Pb₂TiSiO₆ in Fm3̄m
functional: DFT-PBEsol
energy of formation: -2.24 eV per atom

Al4HfZrC5 in R3m, at 6 GPa
functional: DFT (LDA)
density of states within about 0.4 eV of the Fermi level: 0.158 states/eV per atom

yttrium indium nitride YIn₂N₃ in C2/c
functional: mBJ
mean electron mass: 0.20 electron masses

protoenstatite (MgSiO₃), -3% biaxial strain in the (010) plane
functional: DFT (LDA)
hole mass (harmonic mean over directions): 2.362 m_e
energy relative to the unstrained cell: 14.58 meV/atom
mean in-plane stress, positive in tension: -7.380 GPa